At the r2SCAN+SOC level, the (10-10) facet of HfSiTi (space group #189) (6.0 Å thick) shows a work function of 4.0 eV.
According to PBEsol, a (010) film of IrTi (thickness ≈ 8 Å, indexed as {110} in the underlying tetragonal cell, Ni substituted for the outermost Ir) has a density of states within about 0.2 eV of the Fermi level of 1.501 states/eV per atom.
At the v2-sregTM level, the (110) facet of MoV (space group #227) (4.3 Å thick) shows a density of states within about 0.2 eV of the Fermi level of 1.558 states/eV per atom.
According to PBEsol, MnNb$_{2}$Ta$_{2}$ (space group #139) has a bulk modulus of 212 GPa.
At the r2SCAN+rVV10 level, CaInO$_{4}$Sc (space group #36) (remark: doubtful: it includes the strain energy of another functional's geometry) shows an energy of mixing from CaSc2O4 and CaIn2O4 in the Cmcm structure of 15.51 meV/atom.
According to Stillinger-Weber (force field), Cd$_{4}$HgS$_{2}$Se$_{2}$Te (space group #8) has a transverse speed of sound in a polycrystal of 2.174 km/s and an elastic Debye temperature of 238.2 K.
At the HSE06 level, the (110) facet of Ba$_{2}$CaSr$_{6}$ (space group #12) (10.8 Å thick) shows a density of states within about 0.2 eV of the Fermi level of 1.191 states/eV per atom.
At the AM05 level, nitrogen replacing oxygen in IK$_{2}$LaO$_{6}$ (space group #225) (16.7% N-doped) shows a net spin moment of the cell of 1 μB and a largest spin moment on one atom of 0.517 μB.